First-principles data

We ran r²SCAN+rVV10 on SrSnSe2 [C2/c] and found that its E_form is -1.40 eV/atom.
We ran DFT-r2SCAN on Na₄Ba₅W₇O₂₈ [P-4] and found that its E_form is -2.68 eV/atom.
When Rb2H2TeSe [C2/m] is calculated with r²SCAN+rVV10, the E_form is -0.74 eV/atom.
We ran r²SCAN+rVV10 on CsIF6 [R-3] and found that its E_form is -2.09 eV/atom.
When PbNbS₂ [P6₃/mmc] is calculated with rev-vdW-DF2, the E_form is -0.98 eV/atom.
We ran DFT-r2SCAN on Cs2NaGaF6 [Fm-3m] and found that its E_form is -3.07 eV/atom.
When Ba₃Si₂S [Cmmm] is calculated with DFT-r2SCAN, the E_form is -1.11 eV/atom.
When Cs₂AuF [P2₁/m] is calculated with r²SCAN+rVV10, the E_form is -1.53 eV/atom.
When Nb₂O₅ [C2] is calculated with DFT-HSE06, the E_form is -2.75 eV/atom. As measured, Nb2O5 (phase not stated) has a formation enthalpy of -1940 kJ/mol (298 K).
We ran DFT-r2SCAN on LiMgAuSb [F-43m] and found that its E_form is -0.28 eV/atom.
When Cs₂YIO₆ [Fm-3m] is calculated with DFT-HSE06, the E_form is -1.52 eV/atom.
We ran r²SCAN+rVV10 on TlF [Cmcm] and found that its E_form is -1.83 eV/atom. Experimentally, TlF (orthorhombic, Pbcm) has a formation enthalpy of -327 kJ/mol (298 K).
We ran DFT-r2SCAN on Al2GeC2 [P-3m1] and found that its E_form is 0.47 eV/atom.
When PbBi₂O₆ [P-31m] is calculated with r²SCAN+rVV10, the E_form is -1.04 eV/atom.
We ran DFT-r2SCAN on La₂BeO₄ [Pnma] and found that its E_form is -3.46 eV/atom.
We ran DFT-r2SCAN on Pt₅InP [P4/mmm] and found that its E_form is -0.51 eV/atom.
We ran r²SCAN+rVV10 on L11 PtCu [R-3m] and found that its E_form is -0.18 eV/atom.
When PbI2 [Pmma] is calculated with r²SCAN+rVV10, the E_form is -0.71 eV/atom. Measurements on PbI2 (P-3m1) find a formation enthalpy of -175.48 kJ/mol (298 K).
When NaMn₂As₂ [I4/mmm] is calculated with DFT-r2SCAN, the E_form is -0.55 eV/atom.
We ran DFT-r2SCAN on Rb2MgSnO4 [P2/m] and found that its E_form is -1.97 eV/atom.
When GeCl₂ [Pnma] is calculated with DFT-r2SCAN, the E_form is -0.87 eV/atom.
We ran optB86b-vdW on SrMgH2F2 [Cmc21] and found that its E_form is -2.16 eV/atom.
When Au₄HgTl₂ [R-3m] is calculated with DFT-r2SCAN, the E_form is -0.01 eV/atom.
We ran DFT-r2SCAN on PtAuAl₄ [R-3m] and found that its E_form is -0.73 eV/atom.
We ran DFT-r2SCAN on Li₂S [P4/nmm] and found that its E_form is -1.42 eV/atom. When Li2S (Fm-3m) is measured, the formation enthalpy is -441.4 kJ/mol (298.15 K).
When LiCu2P2 [I4/mmm] is calculated with DFT-r2SCAN, the E_form is -0.39 eV/atom.
We ran DFT-r2SCAN on Ca2ThS3 [P-3m1] and found that its E_form is -2.25 eV/atom.
When monoclinic NaSbS2 [C2/c] is calculated with vdW-DF-cx, the E_form is -0.73 eV/atom.
When BaPb₂S₃ [Imm2] is calculated with r²SCAN+rVV10, the E_form is -1.25 eV/atom.
We ran r²SCAN+rVV10 on NaSb7Te2 [R-3m] and found that its E_form is -0.12 eV/atom.
When TaVRu [I4mm] is calculated with DFT-r2SCAN, the E_form is -0.33 eV/atom.
We ran r²SCAN+rVV10 on KAg₃TiSe₄ [P-43m] and found that its E_form is -0.75 eV/atom.